Computed values

With r2SCAN, we obtain for Er1 Si1 Ti1 (space group No. 129) a formation energy of -0.75 eV/atom.